| Crystal | Space group | Method | Remark | net magnetic moment μ [μB per atom] |
|---|---|---|---|---|
| Al2Lu3SmO9 | P21/c | r²SCAN | 4f moments left out | 0.00 |
| TlTi3 | Pm-3n | r²SCAN | - | 0.00 |
| CdOs5Ti6 | P4/mmm | PBEsol | - | 0.00 |
| Sc2SCl2 | P-3m1 | r2SCAN+rVV10 | - | 0.00 |
| Li3CaHf12N16 | Im-3m | r²SCAN | - | 0.00 |
| yttria | R-3c | r²SCAN | - | 0.00 |
| Ti2LaSrO5N | Pc | r²SCAN | - | 0.00 |
| wolframite-type indium tantalate | - | r²SCAN | - | 0.00 |
| Mg2HgAs2 | Ibca | r2SCAN+rVV10 | - | 0.00 |
| diniobium nitride | Pbcn | r²SCAN | - | 0.00 |
| lithium oxide | Pnma | r²SCAN | - | 0.00 |
| zinc-blende Sn0.5Ge0.5 | - | r2SCAN+rVV10 | - | 0.00 |
| Tb12CuAl3 | Im-3m | r²SCAN | 4f moments left out; the magnetic order is undecided | 0.14 |
| AlOs4Si3 | Im-3m | PBEsol | - | 0.00 |
| SnIrHf | F-43m | r²SCAN | - | 0.00 |
| Al2Pd2Ba | I4/mmm | r²SCAN | - | 0.00 |